Within GGA-PBE, ZnReS₄ [P2/m] is found to have a density of states within about 0.2 eV of the Fermi energy of 0.472 states/eV per atom.

Within HSE06, a two-dimensional (2D) nanosheet of MoS₂ (molybdenum(IV) sulfide) (uniaxial strain εyy = +1.5%, y in-plane and ⊥ shortest lattice vector) is found to have a calculated smallest direct gap of 2.075 eV.